First-principles data

At the HISS level, In on Hf's site near the interface of amorphous HfO2 on amorphous InGaZn4O7 (2.0 Å into the amorphous HfO2 from interface 2, at a site bonded to 8 O) (remark: one site in one model; shallow levels aren't counted; includes a wider rearrangement of the stack) shows a lowest-formation-energy charge state with the Fermi level at the valence band edge of amorphous InGaZn₄O₇ of 1 e and an equilibrium defect charge in the n-type limit, EF = EC of amorphous InGaZn₄O₇ of -1 e.